We ran r2SCAN on Hg3La2Sr in P4/mmm and found that its average volume per atom is 30.3 Å^3/atom.
When Al5P2As3 in I-4m2 is calculated with LDA, the calculated E_gap is 1.37 eV.